Simulation summary

When monoclinic Sc$_2$Mn$_2$CoAl (space group C2/m) is calculated with mBEEF (remark: doubtful: it includes the strain energy of another functional's geometry), the energy of mixing from Sc2Mn3Al and Sc2Co3Al in the R-3m structure is -57.60 meV/atom.